We ran r2SCAN meta-GGA on terbium scandium germanide (TbScGe) in I4/mmm, no. 139 and found that its interband ε<sub>2</sub> averaged over 800–2500 nm is 15. We ran r2SCAN meta-GGA on niobium molybdenum gallium carbide (NbMo<sub>3</sub>Ga<sub>2</sub>C<sub>2</sub>) in P3m1, no. 156 and found that its interband ε<sub>2</sub> averaged over 800–2500 nm is 34.